| compound | symmetry | system | functional | result |
|---|---|---|---|---|
| MoZrP₂ | P6̄m2 | (112̄0) surface, 4.9 Å thick film | DFT (PBE) | density of states within about 0.2 eV of the Fermi level 0.497 states/eV per atom |
| Rh₂GeSi | Pmn2₁ | (1 0 0) surface, 8.0 Å thick film | DFT (PBE) | density of states within about 0.2 eV of the Fermi level 0.618 states/eV per atom |
| MoW₂ | I4/mmm | (0 0 1) surface, 18.9 Å thick film | DFT (PBEsol) | density of states within about 0.2 eV of the Fermi level 0.791 states/eV per atom |
| Pb₂SnSiCGe₃ | Amm2 | (0 1 0) surface, 20.7 Å thick film | DFT (PBEsol) | density of states within about 0.2 eV of the Fermi level 0.299 states/eV per atom |
| NbTa₂C₃ | P3̄m1 | (101̄0) surface, 5.4 Å thick film | DFT (PBE) | density of states within about 0.2 eV of the Fermi level 0.349 states/eV per atom |
| FeNi | C2/m | (1 0 0) surface, 8.2 Å thick film | DFT (PBE) | density of states within about 0.2 eV of the Fermi level 1.087 states/eV per atom; spin polarisation near the Fermi level -70.86 %; largest spin moment on one atom 2.817 μB |
| MgAg3 | I4/mmm | (100) surface, 4.1 Å film | DFT (r2SCAN) | density of states within about 0.2 eV of the Fermi level 0.364 states/eV per atom |
| Mo₂Ti | P2₁/m | (0 1 0) surface, 11.0 Å thick film | DFT (LDA) | density of states within about 0.2 eV of the Fermi level 1.022 states/eV per atom |
| ZrCuSi2 | P4/nmm | (100) surface, 3.7 Å film | RPBE | density of states within about 0.2 eV of the Fermi level 0.656 states/eV per atom |
| Fe2CoCu | Pmmm | (110) surface, 8.3 Å film | DFT (PBEsol) | density of states within about 0.2 eV of the Fermi level 1.056 states/eV per atom; spin polarisation near the Fermi level -64.95 %; largest spin moment on one atom 2.795 μB |
| VTiSi₄ | Amm2 | (0 1 0) surface, 6.9 Å thick film | revPBE | density of states within about 0.2 eV of the Fermi level 0.537 states/eV per atom |
| NiCo₂Si₆ | Immm | (1 0 0) surface, 3.8 Å thick film | DFT (PBE) | density of states within about 0.2 eV of the Fermi level 0.529 states/eV per atom |